Simulation summary

* LaYCo (Immm): r2SCAN maximum first-shell Co–neighbour separation r_max 2.826 Å
* CoNiB2 (Amm2), at 4 GPa: r2SCAN maximum first-shell Co–neighbour separation r_max 2.126 Å, relative change in volume ΔV/V0 -1.308 %
* CoMo2Rh (Pmmm): r2SCAN maximum first-shell Co–neighbour separation r_max 2.685 Å
* CoGe2 (Cmce), -1.5% biaxial strain in the (100) plane: r2SCAN maximum first-shell Co–neighbour separation r_max 2.547 Å, strain perpendicular to the (100) plane 1.099 %
* CoITe (Pmmn), at 2 GPa: r2SCAN+rVV10 maximum first-shell Co–neighbour separation r_max 2.571 Å, relative change in volume ΔV/V0 -6.468 %
* Co2NiAl3 (C2/m), -3% biaxial strain in the (001) plane: r2SCAN maximum first-shell Co–neighbour separation r_max 3.012 Å, strain perpendicular to the (001) plane 3.253 %
* AgCoTe4 (P2/m), at 0.5 GPa: r2SCAN maximum first-shell Co–neighbour separation r_max 2.596 Å, relative change in volume ΔV/V0 -1.499 %